{"compound": "stannite copper cadmium germanium sulfide", "system": "neutral antisite copper on the cadmium sublattice (Cu_Cd), 32 atoms per supercell, pure elements as reference", "method": "PET-MAD-S 1.6 (machine-learned potential)", "defect formation energy [eV]": 0.9}
{"compound": "AuCuInSn3 intermetallic", "space_group": "P3m1", "system": "neutral gold vacancy defect (Vac_Au) (next to 1 Au, 1 In and 6 Sn), 36 atoms per supercell, pure elements as reference", "method": "SevenNet-l3i5 (machine-learned potential)", "defect formation energy [eV]": 0.6}
{"compound": "CaO4Cl2", "system": "neutral Cl vacancy in a sheet, 28-atom cell, from the pure elements", "method": "r2SCAN+rVV10", "defect formation energy [eV]": 1.0}
{"compound": "Ta2V3Mo", "space_group": "R-3m", "system": "neutral Mo-on-V antisite, 24-atom cell, from the pure elements", "method": "DFT (r2SCAN)", "defect formation energy [eV]": 0.1}
{"compound": "CuGaCl2I2", "space_group": "P1", "system": "neutral Cu vacancy, 36-atom cell, from the pure elements", "method": "DFT (r2SCAN)", "defect formation energy [eV]": 0.5}
{"compound": "LiPd2", "space_group": "Fd-3m", "system": "neutral Pd-on-Li antisite, 24-atom cell, Li-rich", "method": "LAK", "remark": "doubtful: it includes the strain energy of another functional's geometry", "defect formation energy [eV]": 1.3}
{"compound": "Pb6S2Se3Te", "space_group": "P-1", "system": "neutral lead vacancy defect (Vac_Pb) (next to 2 S, 3 Se and 1 Te), 36 atoms per supercell, pure elements as reference", "method": "r2SCAN+SOC", "remark": "doubtful: it includes the strain energy of another functional's geometry", "defect formation energy [eV]": 2.0}
{"compound": "Y2MnPt3Al4 intermetallic", "space_group": "P-4m2", "system": "neutral aluminum vacancy defect (Vac_Al) (site 2 of 3), 30 atoms per supercell, pure elements as reference", "method": "hybrid DFT (HSE06)", "remark": "doubtful: it includes the strain energy of another functional's geometry", "defect formation energy [eV]": 2.4}
{"compound": "Rb2LiLuCl6 (rubidium lithium lutetium chloride)", "space_group": "Fm-3m", "system": "neutral chlorine vacancy defect (Vac_Cl), 40 atoms per supercell, pure elements as reference", "method": "hybrid DFT (HSE06)", "remark": "doubtful: it includes the strain energy of another functional's geometry", "defect formation energy [eV]": 4.5}
{"compound": "ScInGa2O6", "space_group": "Cm", "system": "neutral Ga vacancy (4-fold site), 30-atom cell, from the pure elements", "method": "hybrid DFT (HSE06)", "defect formation energy [eV]": 9.4}
{"compound": "ordered Y2Se2.5Te0.5", "space_group": "C2/m", "system": "neutral antisite tellurium on the selenium sublattice (Te_Se) (site 2 of 3), 30 atoms per supercell, pure elements as reference", "method": "hybrid DFT (HSE06)", "remark": "doubtful: it includes the strain energy of another functional's geometry", "defect formation energy [eV]": 0.8}
{"compound": "SrCaPd4In2 intermetallic", "space_group": "P-6m2", "system": "neutral antisite indium on the calcium sublattice (In_Ca), 32 atoms per supercell, pure elements as reference", "method": "r2SCAN+SOC", "remark": "doubtful: it includes the strain energy of another functional's geometry", "defect formation energy [eV]": 1.1}
{"compound": "Zr3SeTe5", "space_group": "P3m1", "system": "neutral zirconium vacancy defect (Vac_Zr) (site 3 of 3), 36 atoms per supercell, pure elements as reference", "method": "MACE-MPA-0 (machine-learned potential)", "remark": "doubtful: it includes the strain energy of another functional's geometry", "defect formation energy [eV]": 4.8}
{"compound": "Li2CrCl4", "space_group": "C2/c", "system": "neutral O interstitial, 28-atom cell, from the pure elements", "method": "DFT (r2SCAN)", "remark": "not the ground state", "defect formation energy [eV]": -0.5}
{"compound": "Mn2Pt9Pd", "space_group": "P4/mmm", "system": "neutral Pd vacancy, 48-atom cell, from the pure elements", "method": "DFT-PBEsol", "defect formation energy [eV]": 1.1}
{"compound": "Ba2Sn3S8 (barium tin sulfide)", "space_group": "C2/m", "system": "neutral sulfur vacancy defect (Vac_S) (site 1 of 3), 26 atoms per supercell, pure elements as reference", "method": "r2SCAN+rVV10+SOC", "remark": "doubtful: it includes the strain energy of another functional's geometry", "defect formation energy [eV]": 2.2}
{"compound": "InGa2AlP4 (indium gallium aluminum phosphide)", "space_group": "P3m1", "system": "neutral aluminum vacancy defect (Vac_Al), 32 atoms per supercell, pure elements as reference", "method": "vdW-DF-C09", "remark": "doubtful: it includes the strain energy of another functional's geometry", "defect formation energy [eV]": 4.4}
{"compound": "In3PAsSb", "space_group": "P-4m2", "system": "neutral P-on-As antisite, 24-atom cell, from the pure elements", "method": "PET-OMAD-S (machine-learned potential)", "defect formation energy [eV]": 0.0}
{"compound": "Sc3SiS2", "space_group": "Immm", "system": "neutral hydrogen interstitial (H_i), 30 atoms per supercell, pure elements as reference", "method": "DFT-PBEsol", "defect formation energy [eV]": 0.3}
{"compound": "ZrFeRhGa intermetallic", "space_group": "F-43m", "system": "neutral iron vacancy defect (Vac_Fe), 32 atoms per supercell, pure elements as reference", "method": "DFT (r2SCAN)", "defect formation energy [eV]": -0.2}
{"compound": "RhPdNiAl", "space_group": "F-43m", "system": "neutral Ni-on-Pd antisite, 32-atom cell, from the pure elements", "method": "OFR2", "remark": "doubtful: it includes the strain energy of another functional's geometry", "defect formation energy [eV]": 0.5}
{"compound": "Zr2TiVS8", "space_group": "P-3m1", "system": "neutral S vacancy (site 1 of 4), 36-atom cell, from the pure elements", "method": "r2SCAN+D3(BJ)", "defect formation energy [eV]": 2.0}
{"compound": "Sc2BaSe4O12", "space_group": "P-1", "system": "neutral oxygen self-interstitial (O_i), 38 atoms per supercell, pure elements as reference", "method": "DFT (r2SCAN)", "defect formation energy [eV]": 0.0}
{"compound": "Y6Ge2Se3S", "space_group": "P-1", "system": "neutral Ge vacancy, 36-atom cell, from the pure elements", "method": "PET-MAD-S 1.6 (machine-learned potential)", "defect formation energy [eV]": 2.7}
{"compound": "W2Fe3P", "space_group": "P63/mmc", "system": "neutral P vacancy, 36-atom cell, from the pure elements", "method": "DFT-PBEsol", "defect formation energy [eV]": 3.7}
{"compound": "Pt2Cu3Al2", "space_group": "R3m", "system": "neutral Al vacancy (next to 6 Al, 3 Cu and 3 Pt), 28-atom cell, from the pure elements", "method": "r2SCAN+D3(BJ)-ATM", "remark": "doubtful: it includes the strain energy of another functional's geometry", "defect formation energy [eV]": 1.6}
{"compound": "AuAgBiSe3 (gold silver bismuth selenide)", "space_group": "P2_1/m", "system": "neutral antisite gold on the bismuth sublattice (Au_Bi), 24 atoms per supercell, pure elements as reference", "method": "DFT-PBEsol", "defect formation energy [eV]": 1.3}
{"compound": "SrRuAlO6 (strontium ruthenium aluminum oxide)", "space_group": "P312", "system": "neutral strontium self-interstitial (Sr_i), 27 atoms per supercell, pure elements as reference", "method": "DFT (r2SCAN)", "defect formation energy [eV]": -5.5}
{"compound": "Hf2Se3 (hafnium selenide)", "space_group": "P-31c", "system": "neutral hafnium vacancy defect (Vac_Hf) (site 2 of 3), 40-atom host supercell, Hf-rich regime", "method": "vdW-DF2", "defect formation energy [eV]": -0.4}
{"compound": "Y5Ir2Pb intermetallic", "space_group": "Fmmm", "system": "neutral iridium vacancy defect (Vac_Ir) (site 2 of 2), 32 atoms per supercell, pure elements as reference", "method": "DFT-PBEsol", "defect formation energy [eV]": 2.2}
{"compound": "SrCa2Au intermetallic", "space_group": "P4mm", "system": "neutral antisite strontium on the calcium sublattice (Sr_Ca) (next to 4 Au, 8 Ca and 1 Sr), 32 atoms per supercell, pure elements as reference", "method": "DFT (LDA)", "remark": "doubtful: it includes the strain energy of another functional's geometry", "defect formation energy [eV]": 0.0}
{"compound": "Nb8V intermetallic", "space_group": "I4/mmm", "system": "neutral niobium vacancy defect (Va_Nb) (14-fold site), 27-atom host supercell, V-rich regime", "method": "PET-OMat-S (machine-learned potential)", "defect formation energy [eV]": 2.8}